DFT results

HSE06 (relaxed in HSE06) + transition-state theory with r²SCAN prefactors predicts that oxygen vacancy in amorphous InGaZnO$_4$ (168-atom cell, configuration 4) (remark: a learned potential made the glass; not checked against measurements) has an activation energy of the defect's diffusivity (charge +2, 100 to 400 °C) of 1.50 eV and a log10 of the diffusivity's Arrhenius prefactor in cm²/s (charge +2, 100 to 400 °C) of -1.0.